DFT results

Q: What does r2SCAN-D4//ωB97X-D3(BJ) give for the gas-phase dissociative electron attachment e⁻ + Hf(NMe2)3(OH) → Hf(NMe2)3 + OH⁻ (remark: not checked against measurements)?
A: The minimum energy thermochemically required for the reaction at 0 K is 4.02 eV.